Simulation summary

1. amorphous 1:2:1 indium-gallium-zinc oxide, O atom (bonded to 1 In, 1 Ga and 1 Zn; 3.32 Å from the defect) at interstitial H (charge -1; as H on metal; nearest metals In at 1.8 Å, In at 2.6 Å, In at 3.2 Å, In at 3.4 Å and Ga at 3.4 Å): LAK on r2SCAN geometries (remark: such values missed their lab check; a learned potential made the glass; usually not the lowest form at this charge) quadrupole coupling C_Q of ¹⁷O 4.44 MHz
2. α-quartz GeO2 in P3121, Al on Ge's site: r2SCAN (remark: this charge state isn't settled) Bader charge of the Al atom (defect charge +3) 2.58 e, Bader charge of the Al atom (defect charge -1) 2.59 e
3. Mn adatom on free-standing graphene with a H-passivated six-atom pore (one ring missing), one H on each of the 6 rim atoms, adsorbed state, 72-atom supercell of the sheet: r2SCAN+rVV10 work function (on the atom's side) 4.01 eV
4. c-In2O3, Al-N pair (Al(In)–N(O)), global-minimum configuration found for each charge state: HSE06 (remark: not checked against measurements) change in formation energy at a hydrostatic volume change of -1.5% (charge +1, Fermi level at the valence band top) -143 meV, change in formation energy at -2% biaxial strain in the (001) plane in the most favourable orientation (charge +1, Fermi level at the valence band top) -322 meV, change in formation energy at -1% strain under uniaxial stress along [110] in the most favourable orientation (charge +1, Fermi level at the valence band top) -93 meV, change in formation energy at +1% strain under uniaxial stress along [110] in the most favourable orientation (charge +1, Fermi level at the valence band top) -7 meV
5. free-standing 2H-MoS2 monolayer with O replacing one S atom and a neighbouring S atom missing from the same plane: r2SCAN+rVV10 (remark: a lower bound, as the guest's own compounds aren't counted; not checked against measurements) formation energy when neutral (Mo-rich, with O from O2 gas) -1.19 eV, formation energy when neutral (S-rich, with O from O2 gas) 1.59 eV
6. gaseous Si(OH)2(OMe)2⁺, doublet, cation of: dihydroxydimethoxysilane: ωB97X-D3(BJ) Hirshfeld charge on the Si atom 0.66 e, Hirshfeld charge on each hydroxo ligand -0.05 e, least positive Hirshfeld charge on one methoxo ligand 0.04 e, most positive Hirshfeld charge on one methoxo ligand 0.41 e, Hirshfeld spin population on the Si atom 0.01, Hirshfeld spin population on each hydroxo ligand 0.01
7. orthorhombic TlAu3Rb2 in Pmma, r²SCAN geometry, a < b < c setting: r2SCAN + SOC ballistic conductance per area (across the (001) plane) 0.0537 ×10¹⁵ S/m², ballistic conductance per area (across the (100) plane) 0.0698 ×10¹⁵ S/m², ballistic conductance per area (across the (010) plane) 0.0553 ×10¹⁵ S/m², ballistic conductance per area (across the (110) plane) 0.0673 ×10¹⁵ S/m², ballistic conductance per area (across the (101) plane) 0.0654 ×10¹⁵ S/m², ballistic conductance per area (across the (011) plane) 0.0540 ×10¹⁵ S/m²
8. Ir(CO)2 adsorbed on the Ir(211) surface: r2SCAN+rVV10//rev-vdW-DF2 (remark: the same calculation in rev-vdW-DF2 missed its lab check) formation energy (against Ir(s), CH4(g), H2O(g) and H2(g)) 1.71 eV
9. gas-phase dissociative electron attachment e⁻ + SnMe3(O2CH) → SnMe3 + O2CH⁻: B2GP-PLYP-D3(BJ)//ωB97X-D3(BJ) (remark: not checked against measurements) thermochemical threshold energy at 0 K 0.82 eV
10. ZnO, Sn-vacancy pair (Sn(Zn)–V(Zn)), charge +1, spin 1/2, about C1 symmetry, nucleus: O with 4 Zn at 1.96 to 1.99 Å, 3.0 Å from the atom with the most spin: HSE06 net p spin on the atom (in its PAW sphere) 0.031 electrons
11. electron-impact fragmentation of ClF3 gas into the cation ClF2⁺ and the atomic anion F⁻: r2SCAN-D4//ωB97X-D3(BJ) (remark: not checked against measurements) thermochemical threshold energy at 0 K 9.74 eV
12. amorphous InGaZnO4 of low density (4.75 g/cm³), O atom (bonded to 2 In and 1 Zn; 3.62 Å from the defect) at interstitial H (charge -1; as a hydroxyl; nearest metals Zn at 2.3 Å, In at 2.6 Å, In at 2.7 Å, In at 2.8 Å and Ga at 2.9 Å): r2SCAN (remark: such values missed their lab check; a learned potential made the glass; metals trap two of the electrons, and in HSE06 such forms are almost never as stable as charge +1; includes a lasting rearrangement of the glass) quadrupole coupling C_Q of ¹⁷O 4.51 MHz, field-gradient asymmetry η 0.67
13. second transition state in the aqueous cleavage of the Si-C bond of SiF3-CH(SiH3)2 (a cluster model of SiC or SiCO) by water, 3 further explicit waters, in pure water, associative path; at this point: Si-C breaks and H transfer: B3LYP-D4/C-PCM Si-C distance (bond to the leaving group) 2.397 Å, magnitude of the imaginary frequency 1016 cm-1
14. orthorhombic ordered Hf0.5Zr0.5O2 in Cmmm, B-for-O substitution (B(O)), site 4j, CN = 2 Hf + 1 Zr, ⟨d⟩ = 2.10 Å, each μ taken from the pure element: r2SCAN with HSE06 band edges (remark: an unsure finite-size correction; not checked against measurements) formation energy with Fermi level in mid gap 4.42 eV, most stable charge with Fermi level in mid gap 5 e
15. gas-phase reaction Ru(CH2CHCH2)2(cod) → RuH(CH2CHCH2)(cod) + CH2CCH2, cod: 1,5-cyclooctadiene: ωB97M-V (remark: a bond opens before this saddle, over an unknown barrier) magnitude of the transition state's imaginary frequency 338 cm-1, C-H distance in the transition state (breaking bond) 1.714 Å, Ru-C distance in the transition state (breaking bond) 2.134 Å, Ru-H distance in the transition state (forming bond) 1.585 Å
16. one C atom filling a single Cu vacancy 1.0 Å beneath the Al-terminated (001) facet of CuAl2 (θ), off-site relaxation of C: RPBE on rescaled rev-vdW-DF2 geometries (remark: the same calculation in rev-vdW-DF2 missed its lab check on pure metals) substitution energy (C taken from gaseous CH4 minus 2 H2, Cu returned to solid Cu) 2.80 eV, segregation energy (from the like site 3.5 Å deep, negative if this site is favored) -1.02 eV